Relaxed structures from a DFT study of Re on B's site in Al7BN8 (Cm)

They can include metastable forms and reference structures, such as a clean host or a free molecule. Learned potentials proposed many of the starting structures, and made any amorphous part.

A periodic cell (Al42B5N48Re, charge +4), relaxed in r2SCAN with forces of up to 0.17 eV/Å left:
96
Lattice="9.7657 0 0.0055 4.8829 -9.1373 0.0027 -0.0177 0 -10.5579" pbc="T T T"
N 12.9 -6.101 -10.54
N 8.018 -3.038 -10.542
N 3.121 -0.001 -10.523
Al 7.337 -7.59 -9.812
Al 2.455 -1.55 -9.814
N 10.365 -7.583 -9.664
Al 12.243 -7.592 -9.706
Al 2.48 -4.63 -9.659
Al 7.364 -4.51 -9.657
N 5.481 -1.554 -9.667
Al 7.359 -1.548 -9.709
N 5.486 -7.638 -9.632
N 10.371 -4.592 -9.625
N 5.489 -4.545 -9.628
N 10.37 -1.5 -9.63
N 7.971 -7.592 -7.883
Al 10.027 -7.553 -7.889
Al 4.827 -7.492 -7.931
Al 4.946 -4.587 -7.87
Al 9.83 -4.551 -7.866
Al 5.144 -1.584 -7.892
Al 9.709 -1.647 -7.929
N 3.09 -1.548 -7.885
N 12.724 -7.503 -7.809
N 3.039 -4.748 -7.805
N 7.923 -4.393 -7.802
N 7.84 -1.636 -7.813
N 5.538 -6.112 -6.997
N 10.589 -6.051 -6.987
B 12.213 -6.077 -6.973
N 5.705 -3.084 -6.991
B 7.331 -3.061 -6.975
N 10.421 -3.026 -6.994
N 0.754 -0.002 -7.019
Re 2.585 -0.001 -7.009
N 5.434 0 -6.989
Al 7.349 -0.001 -6.979
Al 7.351 -5.929 -6.939
Al 2.469 -3.211 -6.942
N 12.747 -6.096 -5.406
N 7.863 -3.043 -5.409
Al 4.871 -6.089 -5.269
N 8.014 -6.094 -5.254
N 3.131 -3.044 -5.257
Al 9.754 -3.048 -5.265
N 7.957 -0.001 -5.252
Al 9.895 -6.071 -5.235
Al 5.012 -3.066 -5.238
N 3.035 -0.002 -5.228
Al 5.04 0 -5.187
Al 0.021 -0.001 -5.124
N 5.504 -7.596 -4.353
N 5.503 -4.609 -4.36
N 10.385 -4.528 -4.357
N 10.382 -7.611 -4.336
Al 12.259 -7.619 -4.337
Al 2.498 -4.56 -4.348
Al 7.38 -4.579 -4.346
N 5.499 -1.527 -4.339
Al 7.377 -1.52 -4.339
N 10.386 -1.541 -4.349
Al 7.354 -7.459 -4.226
Al 2.47 -1.68 -4.229
Al 4.965 -4.559 -2.579
Al 9.847 -4.578 -2.576
Al 4.976 -1.545 -2.55
N 12.811 -7.742 -2.52
Al 4.949 -7.62 -2.548
Al 9.86 -7.593 -2.548
N 7.943 -7.478 -2.47
N 7.93 -4.697 -2.524
N 3.048 -4.443 -2.527
N 3.059 -1.663 -2.473
Al 9.832 -1.517 -2.545
N 7.929 -1.398 -2.522
N 5.721 -6.088 -1.739
B 7.345 -6.053 -1.716
N 10.442 -6.079 -1.713
Al 12.276 -6.087 -1.707
B 2.462 -3.087 -1.72
N 5.559 -3.058 -1.716
Al 7.393 -3.052 -1.709
N 10.604 -3.048 -1.736
N 0.673 0 -1.714
Al 2.509 -0.001 -1.712
N 5.714 0.001 -1.742
B 7.343 -0.001 -1.736
N 7.876 -6.047 -0.139
N 2.993 -3.094 -0.141
N 7.869 -0.001 -0.137
Al 5.014 -6.071 0.001
Al 9.775 -6.068 -0.015
Al 4.891 -3.071 -0.018
Al 9.897 -3.067 0.004
Al 5.022 0 0.003
Al 9.755 -0.001 -0.01

A periodic cell (Al42B5N48Re, charge +2, atomic moments summing to 1.8 μB), relaxed in r2SCAN with forces of up to 0.40 eV/Å left:
96
Lattice="9.7657 0 0.0055 4.8829 -9.1373 0.0027 -0.0177 0 -10.5579" pbc="T T T"
Al 4.996 -6.078 -10.548
N 12.898 -6.095 -10.54
Al 9.88 -3.06 -10.544
N 8.016 -3.044 -10.542
N 3.118 -0.001 -10.511
Al 5.005 0 -10.55
Al 7.345 -7.584 -9.756
Al 2.462 -1.556 -9.758
N 10.39 -7.586 -9.673
Al 12.26 -7.591 -9.687
Al 2.482 -4.624 -9.655
Al 7.365 -4.517 -9.651
N 5.506 -1.551 -9.676
Al 7.375 -1.549 -9.69
N 5.481 -7.634 -9.633
N 10.369 -4.596 -9.626
N 5.487 -4.543 -9.629
N 10.364 -1.504 -9.63
Al 4.872 -7.566 -7.884
N 8.009 -7.503 -7.932
Al 9.952 -7.532 -7.907
Al 4.94 -4.595 -7.864
Al 9.824 -4.543 -7.86
N 3.125 -1.636 -7.934
Al 5.068 -1.605 -7.909
Al 9.755 -1.573 -7.881
N 12.731 -7.507 -7.803
N 3.031 -4.75 -7.802
N 7.915 -4.391 -7.799
N 7.845 -1.633 -7.806
N 5.532 -6.106 -6.998
N 10.595 -6.056 -6.993
B 12.215 -6.081 -6.984
Al 7.358 -5.968 -6.968
Al 2.475 -3.171 -6.972
N 5.711 -3.081 -6.997
B 7.332 -3.057 -6.986
N 10.415 -3.031 -6.995
N 0.686 -0.001 -7.012
Re 2.678 0 -7.021
N 5.368 0 -6.992
Al 7.322 -0.001 -6.978
N 12.751 -6.092 -5.402
N 7.868 -3.046 -5.405
Al 4.876 -6.094 -5.273
N 8.007 -6.101 -5.257
N 3.125 -3.037 -5.26
Al 9.759 -3.044 -5.27
N 7.954 -0.001 -5.254
Al 9.892 -6.08 -5.243
Al 5.01 -3.058 -5.246
Al 0.056 0 -5.203
Al 4.977 0 -5.162
N 3.053 -0.001 -5.133
Al 2.497 -4.551 -4.361
N 5.5 -4.604 -4.361
Al 7.38 -4.587 -4.358
N 10.383 -4.534 -4.359
N 5.486 -7.594 -4.346
N 10.398 -7.608 -4.334
Al 12.27 -7.624 -4.342
Al 7.352 -7.511 -4.255
Al 2.469 -1.628 -4.258
N 5.516 -1.53 -4.336
Al 7.387 -1.515 -4.345
N 10.369 -1.543 -4.344
Al 4.948 -7.624 -2.556
Al 9.853 -7.59 -2.555
Al 4.963 -4.563 -2.582
Al 9.845 -4.574 -2.579
Al 4.97 -1.548 -2.558
Al 9.833 -1.513 -2.554
N 12.807 -7.744 -2.512
N 7.935 -7.471 -2.473
N 7.929 -4.692 -2.53
N 3.047 -4.447 -2.533
N 3.051 -1.67 -2.477
N 7.927 -1.396 -2.515
N 5.716 -6.089 -1.737
B 7.35 -6.065 -1.714
N 10.439 -6.077 -1.715
Al 12.275 -6.088 -1.705
B 2.467 -3.076 -1.717
N 5.556 -3.061 -1.716
Al 7.392 -3.051 -1.707
N 10.599 -3.047 -1.734
N 0.675 0 -1.713
Al 2.512 -0.002 -1.7
N 5.709 0.001 -1.744
B 7.344 -0.002 -1.727
N 7.874 -6.052 -0.145
N 2.99 -3.088 -0.148
N 7.88 -0.002 -0.135
Al 9.774 -6.076 -0.012
Al 4.891 -3.062 -0.014
Al 0.002 0 -0.006

A periodic cell (Al42B5N48Re), relaxed in r2SCAN with forces of up to 0.15 eV/Å left:
96
Lattice="9.7657 0 0.0055 4.8829 -9.1373 0.0027 -0.0177 0 -10.5579" pbc="T T T"
Al 4.992 -6.077 -10.533
N 12.893 -6.089 -10.533
Al 9.875 -3.061 -10.529
N 8.011 -3.049 -10.535
Al -0.007 0 -10.548
N 3.112 -0.001 -10.501
Al 5.003 0 -10.529
Al 7.343 -7.577 -9.716
N 10.411 -7.588 -9.67
Al 12.272 -7.589 -9.662
Al 2.461 -1.562 -9.718
N 5.527 -1.548 -9.673
Al 7.387 -1.549 -9.664
N 5.472 -7.627 -9.631
Al 2.481 -4.618 -9.637
N 10.366 -4.6 -9.617
N 5.483 -4.538 -9.62
Al 7.364 -4.522 -9.635
N 10.356 -1.509 -9.628
N 8.042 -7.384 -7.993
N 3.16 -1.754 -7.996
Al 9.906 -7.541 -7.9
Al 5.023 -1.596 -7.903
Al 4.914 -7.606 -7.844
N 12.751 -7.503 -7.796
N 3.025 -4.765 -7.789
Al 4.932 -4.585 -7.849
Al 9.816 -4.551 -7.845
N 7.909 -4.375 -7.787
N 7.866 -1.637 -7.798
Al 9.797 -1.532 -7.842
N 5.528 -6.091 -6.989
N 10.603 -6.065 -6.989
B 12.216 -6.096 -6.987
Al 7.36 -5.984 -6.98
Al 2.477 -3.155 -6.984
N 5.72 -3.072 -6.993
B 7.334 -3.043 -6.99
N 10.412 -3.045 -6.985
N 0.658 0 -6.998
Re 2.883 0 -7.012
N 5.418 0 -6.994
Al 7.334 -0.001 -6.965
N 12.754 -6.095 -5.386
N 7.871 -3.043 -5.389
Al 4.875 -6.094 -5.269
N 3.116 -3.038 -5.251
Al 9.758 -3.044 -5.266
N 7.998 -6.099 -5.248
Al 9.885 -6.095 -5.246
Al 5.004 -3.043 -5.249
Al 0.093 0 -5.236
Al 4.908 0 -5.177
N 7.969 -0.001 -5.236
N 3.048 -0.001 -4.986
Al 2.493 -4.553 -4.364
N 5.495 -4.595 -4.355
Al 7.375 -4.585 -4.361
N 10.378 -4.543 -4.353
N 5.47 -7.583 -4.328
N 10.403 -7.611 -4.33
Al 12.27 -7.634 -4.341
Al 7.343 -7.534 -4.253
Al 2.46 -1.605 -4.256
N 10.354 -1.554 -4.325
N 5.521 -1.525 -4.332
Al 7.387 -1.504 -4.343
Al 4.942 -7.624 -2.551
Al 9.843 -7.591 -2.561
Al 4.955 -4.562 -2.579
Al 9.837 -4.575 -2.576
Al 4.96 -1.546 -2.563
N 12.801 -7.747 -2.496
N 7.924 -7.455 -2.455
N 7.922 -4.681 -2.528
N 3.04 -4.458 -2.531
N 3.04 -1.685 -2.458
Al 9.827 -1.513 -2.549
N 7.92 -1.394 -2.498
N 5.705 -6.085 -1.727
B 7.349 -6.069 -1.7
N 10.43 -6.078 -1.707
Al 12.267 -6.092 -1.695
B 2.466 -3.071 -1.704
N 5.547 -3.059 -1.709
N 10.588 -3.052 -1.723
Al 7.383 -3.047 -1.697
N 0.672 0 -1.706
Al 2.511 -0.001 -1.69
N 5.697 0.001 -1.734
B 7.339 -0.002 -1.71
N 2.983 -3.092 -0.151
N 7.867 -6.048 -0.148
N 7.889 -0.001 -0.126
Al 9.769 -6.089 0.004
Al 4.885 -3.049 0.002

A periodic cell (Al42B5N48Re, atomic moments summing to 1.7 μB), relaxed in r2SCAN with forces of up to 0.22 eV/Å left:
96
Lattice="9.7657 0 0.0055 4.8829 -9.1373 0.0027 -0.0177 0 -10.5579" pbc="T T T"
Al 4.878 -9.134 -10.545
N 8 -9.136 -10.501
Al 9.886 -9.136 -10.532
Al 4.999 -6.083 -10.528
N 12.896 -6.094 -10.528
Al 9.875 -3.065 -10.534
N 8.011 -3.05 -10.531
Al 7.359 -7.589 -9.668
N 10.404 -7.589 -9.666
Al 12.268 -7.591 -9.657
Al 2.459 -1.566 -9.749
N 5.531 -1.552 -9.686
Al 7.39 -1.546 -9.672
N 5.48 -7.631 -9.621
Al 2.483 -4.618 -9.637
N 10.365 -4.601 -9.616
N 5.478 -4.538 -9.618
Al 7.361 -4.522 -9.626
N 10.353 -1.514 -9.632
N 3.17 -1.832 -8.041
Al 9.894 -7.535 -7.899
N 8.041 -7.365 -7.938
Al 5.057 -1.628 -7.921
Al 9.773 -1.551 -7.853
Al 4.913 -7.613 -7.844
N 12.746 -7.512 -7.79
N 3.026 -4.786 -7.787
Al 4.932 -4.601 -7.846
Al 9.813 -4.559 -7.843
N 7.907 -4.371 -7.777
N 7.846 -1.637 -7.798
Re 2.83 -0.133 -7.099
N 5.526 -6.102 -6.982
N 10.605 -6.07 -6.984
B 12.217 -6.099 -6.982
Al 7.362 -5.984 -6.955
Al 2.474 -3.187 -6.979
N 5.72 -3.085 -6.988
B 7.334 -3.055 -6.985
N 10.409 -3.05 -6.988
N 0.648 -0.026 -7.011
N 5.372 -0.013 -6.996
Al 7.322 -0.004 -6.966
N 12.753 -6.086 -5.381
N 7.871 -3.033 -5.384
Al 4.875 -6.089 -5.264
N 3.118 -3.027 -5.255
Al 9.762 -3.034 -5.264
Al 4.977 -9.132 -5.236
Al 9.785 -9.127 -5.159
N 12.848 -9.132 -5.238
N 8.007 -6.071 -5.229
Al 9.888 -6.082 -5.239
Al 5.003 -3.042 -5.245
N 7.935 -9.078 -4.995
N 5.495 -4.589 -4.351
Al 2.494 -4.538 -4.36
N 5.467 -7.578 -4.328
N 10.409 -7.602 -4.327
Al 12.274 -7.626 -4.34
Al 7.347 -7.51 -4.257
Al 7.376 -4.573 -4.349
N 10.382 -4.531 -4.349
Al 2.475 -1.564 -4.281
N 5.516 -1.519 -4.333
Al 7.384 -1.496 -4.342
N 10.363 -1.54 -4.332
Al 9.843 -7.584 -2.558
Al 4.958 -4.56 -2.576
Al 9.839 -4.57 -2.574
Al 4.958 -1.541 -2.561
Al 9.839 -1.508 -2.553
N 12.805 -7.742 -2.497
Al 4.947 -7.619 -2.549
N 7.925 -7.439 -2.45
N 7.926 -4.674 -2.518
N 3.044 -4.456 -2.534
N 3.041 -1.672 -2.469
N 7.927 -1.39 -2.501
N 5.557 -9.132 -1.702
Al 7.397 -9.123 -1.69
N 10.585 -9.131 -1.733
B 12.227 -9.134 -1.713
N 5.707 -6.08 -1.722
B 7.353 -6.071 -1.69
N 10.435 -6.073 -1.704
Al 12.272 -6.088 -1.693
B 2.468 -3.067 -1.718
N 5.55 -3.054 -1.712
Al 7.387 -3.043 -1.695
N 10.589 -3.048 -1.727
N 2.982 -3.097 -0.171
N 12.771 -9.135 -0.124
N 7.864 -6.052 -0.131
Al 9.764 -6.087 0.005
Al 4.882 -3.055 -0.005

A periodic cell (Al42B5N48Re, charge -2, atomic moments summing to 1.5 μB), relaxed in r2SCAN with forces of up to 0.25 eV/Å left:
96
Lattice="9.7657 0 0.0055 4.8829 -9.1373 0.0027 -0.0177 0 -10.5579" pbc="T T T"
Al 4.994 -6.076 -10.534
Al 9.734 -6.102 -10.548
N 12.891 -6.084 -10.53
N 8.008 -3.053 -10.533
Al 9.878 -3.062 -10.531
Al 4.849 -3.035 -10.549
Al 5.002 0.001 -10.534
Al 7.361 -7.613 -9.692
N 10.423 -7.594 -9.678
Al 12.276 -7.59 -9.653
Al 2.478 -1.528 -9.703
N 5.541 -1.541 -9.682
Al 7.393 -1.547 -9.656
N 5.474 -7.628 -9.647
Al 2.478 -4.601 -9.626
N 10.356 -4.605 -9.62
N 5.472 -4.532 -9.622
Al 7.359 -4.535 -9.625
N 10.357 -1.509 -9.645
N 8.07 -7.176 -8.084
N 3.193 -1.983 -8.106
Al 9.854 -7.557 -7.905
Al 4.97 -1.581 -7.908
Al 4.941 -7.609 -7.848
N 12.772 -7.508 -7.801
N 3.016 -4.808 -7.778
Al 4.918 -4.566 -7.845
Al 9.802 -4.571 -7.843
N 7.898 -4.335 -7.778
N 7.889 -1.633 -7.804
Al 9.824 -1.529 -7.846
Re 2.952 -0.022 -7.121
N 10.355 -9.136 -7.01
N 5.523 -6.076 -6.989
N 10.608 -6.085 -6.995
B 12.218 -6.114 -7.005
Al 7.36 -5.968 -6.977
Al 2.478 -3.171 -6.98
N 5.727 -3.052 -6.998
N 10.407 -3.062 -6.986
B 7.333 -3.026 -7.006
N 0.652 0 -7.017
Al 7.349 -0.003 -6.974
N 12.752 -6.108 -5.379
N 7.872 -3.032 -5.383
Al 4.87 -6.089 -5.275
Al 9.879 -6.107 -5.261
Al 4.997 -3.028 -5.264
Al 9.755 -3.048 -5.272
Al 0.127 0.001 -5.259
N 7.998 -6.065 -5.239
N 3.117 -3.073 -5.242
Al 4.84 -0.003 -5.222
N 7.99 -0.001 -5.238
N 7.928 -9.132 -4.836
Al 12.263 -7.645 -4.353
Al 2.488 -4.57 -4.365
N 5.492 -4.584 -4.36
Al 7.37 -4.567 -4.362
N 10.375 -4.553 -4.356
Al 7.382 -1.495 -4.355
N 5.466 -7.572 -4.336
N 10.401 -7.621 -4.344
Al 7.35 -7.529 -4.28
Al 2.469 -1.604 -4.29
N 10.351 -1.563 -4.335
N 5.521 -1.516 -4.345
Al 4.943 -7.618 -2.565
Al 9.827 -7.593 -2.58
Al 4.947 -4.558 -2.584
Al 9.828 -4.577 -2.581
Al 4.944 -1.544 -2.582
Al 9.829 -1.519 -2.563
N 12.798 -7.748 -2.501
N 7.91 -7.416 -2.462
N 7.918 -4.658 -2.535
N 3.036 -4.48 -2.538
N 3.027 -1.72 -2.471
N 7.919 -1.391 -2.503
N 10.58 -9.136 -1.744
N 5.693 -6.078 -1.734
B 7.349 -6.076 -1.699
N 10.422 -6.083 -1.71
Al 12.261 -6.097 -1.691
B 2.468 -3.067 -1.706
N 5.539 -3.053 -1.711
N 10.575 -3.058 -1.731
Al 7.377 -3.041 -1.694
N 0.669 0.001 -1.727
Al 2.512 -0.001 -1.745
B 7.34 -0.001 -1.717
N 7.852 -6.049 -0.171
N 2.968 -3.092 -0.182
N 7.896 -0.001 -0.134
Al 0.019 0 -0.001
N 3.143 0 -0.017

A periodic cell (Al42B5N48Re, charge -4), relaxed in r2SCAN with forces of up to 0.41 eV/Å left:
96
Lattice="9.7657 0 0.0055 4.8829 -9.1373 0.0027 -0.0177 0 -10.5579" pbc="T T T"
Al 4.958 -6.064 -10.536
N 12.854 -6.106 -10.52
Al 9.84 -3.074 -10.532
N 7.971 -3.033 -10.524
N 5.478 -7.617 -9.663
Al 7.364 -7.581 -9.744
N 10.393 -7.596 -9.68
Al 2.482 -1.557 -9.747
N 5.511 -1.541 -9.683
N 10.363 -1.52 -9.659
Al 12.252 -7.607 -9.647
Al 2.456 -4.627 -9.612
N 10.335 -4.615 -9.619
N 5.453 -4.522 -9.623
Al 7.339 -4.512 -9.608
Al 7.37 -1.533 -9.65
N 8.034 -7.309 -8.033
N 3.154 -1.834 -8.038
Al 4.925 -7.602 -7.867
Al 9.861 -7.549 -7.893
Al 4.98 -1.589 -7.896
Al 9.81 -1.535 -7.863
N 12.761 -7.501 -7.804
N 3.015 -4.783 -7.774
Al 4.919 -4.572 -7.843
Al 9.801 -4.565 -7.839
N 7.896 -4.356 -7.77
N 7.879 -1.636 -7.806
N 5.502 -9.135 -7.075
N 5.524 -6.082 -7
N 10.606 -6.069 -6.998
B 12.224 -6.097 -6.993
Al 7.369 -6.018 -6.957
Al 2.486 -3.121 -6.96
N 5.724 -3.068 -7.002
N 10.408 -3.056 -6.995
B 7.341 -3.041 -6.994
N 5.439 0.001 -7.047
Al 7.329 -0.001 -6.954
Re 2.923 -0.004 -6.865
N 12.778 -6.106 -5.391
N 7.893 -3.033 -5.394
Al 4.901 -6.102 -5.265
Al 9.893 -6.101 -5.253
Al 5.01 -3.035 -5.257
Al 9.783 -3.037 -5.261
Al 0.191 0 -5.302
N 8.027 -6.027 -5.234
N 3.143 -3.111 -5.237
Al 4.727 -0.001 -5.152
N 8.025 0 -5.248
Al 7.446 -7.675 -4.423
Al 12.288 -7.652 -4.351
N 5.509 -7.592 -4.356
N 10.458 -7.594 -4.376
N 5.498 -4.591 -4.355
N 10.383 -4.546 -4.351
Al 2.562 -1.462 -4.43
N 5.577 -1.543 -4.38
Al 7.406 -1.487 -4.353
N 10.392 -1.546 -4.353
Al 2.493 -4.569 -4.34
Al 7.375 -4.569 -4.338
N 3.537 -0.001 -3.632
Al 9.667 -7.684 -2.671
Al 4.784 -1.454 -2.675
Al 5.02 -7.601 -2.576
Al 9.8 -4.616 -2.579
Al 4.918 -4.521 -2.582
Al 9.904 -1.538 -2.572
N 12.845 -7.766 -2.501
N 3.017 -4.561 -2.519
N 7.898 -4.578 -2.516
N 7.964 -1.373 -2.504
N 7.804 -7.209 -2.414
N 2.922 -1.93 -2.417
Al 2.575 -0.001 -1.921
N 5.732 0 -1.755
Al 12.228 -6.164 -1.705
N 10.387 -6.146 -1.74
N 5.643 -6.014 -1.708
B 7.312 -5.998 -1.703
B 2.429 -3.14 -1.704
N 10.527 -3.123 -1.704
N 5.505 -2.99 -1.744
Al 7.345 -2.975 -1.708
N 0.706 0 -1.741
B 7.348 -0.001 -1.749
N 7.842 -5.995 -0.122
N 2.959 -3.144 -0.126
N 7.91 -0.001 -0.107
Al 9.739 -6.105 -0.026
Al 4.856 -3.032 -0.03
Al 0.042 -0.001 -0.027
N 3.131 0 -0.044
Al 5.016 0 -0.024

A periodic cell (Al42B5N48Re, charge -4, atomic moments summing to 1.6 μB), relaxed in r2SCAN with forces of up to 0.34 eV/Å left:
96
Lattice="9.7657 0 0.0055 4.8829 -9.1373 0.0027 -0.0177 0 -10.5579" pbc="T T T"
Al 4.963 -6.062 -10.535
N 12.86 -6.106 -10.522
Al 9.846 -3.075 -10.531
N 7.977 -3.032 -10.525
Al 7.376 -7.59 -9.763
Al 2.495 -1.549 -9.766
N 5.485 -7.619 -9.66
N 10.408 -7.601 -9.685
Al 12.261 -7.609 -9.65
N 5.525 -1.537 -9.688
Al 7.379 -1.53 -9.653
N 10.369 -1.519 -9.656
Al 2.461 -4.626 -9.617
N 10.34 -4.618 -9.619
N 5.458 -4.52 -9.622
Al 7.345 -4.513 -9.613
N 8.054 -7.325 -8.082
N 3.174 -1.815 -8.085
Al 4.92 -7.602 -7.869
Al 9.864 -7.558 -7.905
Al 4.982 -1.58 -7.908
Al 9.804 -1.535 -7.865
N 12.761 -7.505 -7.8
N 3.018 -4.774 -7.776
Al 4.926 -4.574 -7.844
Al 9.809 -4.564 -7.84
N 7.901 -4.365 -7.772
N 7.878 -1.631 -7.804
N 5.493 -9.136 -7.046
N 5.534 -6.089 -7.003
N 10.605 -6.072 -7.002
B 12.223 -6.09 -6.99
Al 7.387 -6.048 -6.972
Al 2.505 -3.091 -6.975
N 5.723 -3.065 -7.006
B 7.34 -3.048 -6.992
N 10.417 -3.048 -6.999
N 5.414 0 -7.019
Al 7.322 -0.001 -6.94
Re 2.778 -0.001 -6.773
N 12.778 -6.103 -5.397
N 7.893 -3.035 -5.402
Al 4.901 -6.098 -5.268
Al 9.89 -6.105 -5.255
Al 5.007 -3.032 -5.259
Al 9.784 -3.039 -5.264
Al 0.194 -0.001 -5.263
N 8.022 -6.039 -5.237
N 3.139 -3.099 -5.241
N 8.024 0 -5.238
Al 4.719 -0.001 -5.135
Al 7.438 -7.675 -4.387
N 10.458 -7.593 -4.377
Al 2.49 -4.566 -4.352
N 5.496 -4.587 -4.36
N 10.38 -4.549 -4.357
Al 2.556 -1.465 -4.389
N 5.577 -1.544 -4.381
Al 7.406 -1.489 -4.351
N 5.494 -7.577 -4.34
Al 12.289 -7.648 -4.348
Al 7.373 -4.572 -4.35
N 10.378 -1.56 -4.335
N 3.561 -0.001 -3.596
Al 9.668 -7.687 -2.669
Al 4.786 -1.452 -2.673
Al 5.013 -7.596 -2.565
Al 9.797 -4.618 -2.583
Al 4.915 -4.519 -2.586
Al 9.896 -1.542 -2.561
N 12.844 -7.766 -2.499
N 3.014 -4.566 -2.53
N 7.895 -4.572 -2.527
N 7.962 -1.373 -2.502
N 7.799 -7.2 -2.42
N 2.917 -1.939 -2.424
Al 2.578 0 -1.918
N 5.744 -0.001 -1.758
B 7.349 0 -1.75
Al 12.226 -6.163 -1.706
N 10.385 -6.146 -1.74
N 5.641 -6.009 -1.708
B 7.309 -5.99 -1.708
B 2.427 -3.149 -1.71
N 10.525 -3.128 -1.704
N 5.503 -2.99 -1.744
Al 7.343 -2.975 -1.708
N 0.707 0 -1.74
N 7.84 -5.991 -0.138
N 2.958 -3.148 -0.142
N 3.146 -0.001 -0.07
N 7.92 -0.001 -0.107
Al 9.738 -6.108 -0.024
Al 4.856 -3.03 -0.028
Al 0.046 -0.001 -0.026
Al 5.029 -0.001 -0.031

A periodic cell (Al42B5N48Re, charge -3, atomic moments summing to 0.6 μB), relaxed in r2SCAN with forces of up to 0.36 eV/Å left:
96
Lattice="9.7657 0 0.0055 4.8829 -9.1373 0.0027 -0.0177 0 -10.5579" pbc="T T T"
Al 4.969 -6.068 -10.535
N 12.865 -6.109 -10.524
Al 9.852 -3.07 -10.532
N 7.982 -3.03 -10.527
N 5.485 -7.622 -9.659
Al 7.371 -7.588 -9.742
N 10.399 -7.595 -9.683
Al 12.258 -7.609 -9.652
Al 2.489 -1.551 -9.745
N 5.516 -1.543 -9.686
Al 7.376 -1.53 -9.655
N 10.369 -1.516 -9.656
Al 2.463 -4.633 -9.616
N 10.344 -4.613 -9.619
N 5.462 -4.525 -9.623
Al 7.347 -4.506 -9.613
N 8.042 -7.299 -8.025
N 3.161 -1.841 -8.029
Al 4.925 -7.605 -7.871
Al 9.874 -7.545 -7.899
Al 4.991 -1.592 -7.902
Al 9.808 -1.533 -7.868
N 12.765 -7.505 -7.801
N 3.022 -4.786 -7.775
Al 4.927 -4.577 -7.847
Al 9.81 -4.562 -7.843
N 7.904 -4.352 -7.771
N 7.882 -1.632 -7.804
N 0.651 0.001 -7.062
N 5.53 -6.088 -6.999
N 10.609 -6.067 -6.997
B 12.225 -6.099 -6.992
Al 7.372 -5.991 -6.962
Al 2.488 -3.147 -6.965
N 5.727 -3.07 -7.001
B 7.342 -3.039 -6.994
N 10.413 -3.049 -6.996
Re 2.874 -0.002 -6.985
N 5.432 0 -7.048
Al 7.319 -0.001 -6.963
N 12.775 -6.106 -5.39
N 7.89 -3.031 -5.393
Al 4.898 -6.101 -5.27
Al 9.89 -6.102 -5.256
Al 5.007 -3.034 -5.26
Al 9.781 -3.037 -5.266
Al 0.157 0 -5.288
N 8.015 0.001 -5.253
N 8.012 -6.053 -5.23
N 3.129 -3.085 -5.234
Al 4.678 -0.001 -5.193
Al 12.263 -7.653 -4.359
N 5.516 -7.595 -4.356
N 10.427 -7.608 -4.385
N 5.495 -4.59 -4.359
N 10.378 -4.546 -4.356
N 5.546 -1.528 -4.389
Al 7.381 -1.484 -4.362
N 10.399 -1.542 -4.353
Al 7.419 -7.59 -4.283
Al 2.491 -4.573 -4.344
Al 7.373 -4.565 -4.341
Al 2.537 -1.55 -4.285
N 3.436 -0.001 -3.727
Al 9.706 -7.661 -2.655
Al 4.824 -1.477 -2.659
Al 4.997 -7.606 -2.572
Al 9.808 -4.608 -2.578
Al 4.926 -4.529 -2.581
Al 9.881 -1.532 -2.569
N 12.832 -7.765 -2.514
N 3.022 -4.553 -2.523
N 7.904 -4.585 -2.52
N 7.952 -1.374 -2.517
N 7.833 -7.213 -2.397
N 2.951 -1.926 -2.4
Al 2.581 0 -1.916
N 5.72 0 -1.762
B 7.346 -0.001 -1.756
Al 12.236 -6.156 -1.704
N 10.398 -6.135 -1.737
N 5.655 -6.027 -1.713
B 7.324 -5.997 -1.688
B 2.441 -3.142 -1.69
N 10.539 -3.11 -1.709
N 5.516 -3.001 -1.741
Al 7.354 -2.982 -1.706
N 0.709 0 -1.747
N 7.848 -5.995 -0.119
N 2.965 -3.144 -0.122
N 3.136 0 -0.052
N 7.91 -0.001 -0.122
Al 9.746 -6.101 -0.022
Al 4.864 -3.038 -0.025
Al 0.046 -0.001 -0.029
Al 5.017 0 -0.018
